| Formula | Symmetry | Case | Functional | Remark | Result |
|---|---|---|---|---|---|
| MgTaAu$_{6}$ | P4/mmm | ε$_{biax}$ = +1.2% in the (100) plane | r2SCAN | - | lattice constant c 8.486 Å; volumetric mass density 16.35 g/cm3; mean nearest-neighbor separation 2.882 Å; shortest Au nearest-neighbour distance 2.882 Å; maximum first-shell Au–neighbour separation r$_{max}$ 2.998 Å; strain perpendicular to the (100) plane -2.057 % |
| NbHf2Te3SSe2 | Cm | - | r2SCAN+D3(BJ) | doubtful: two programs disagree under rVV10 | lattice constant c 9.432 Å |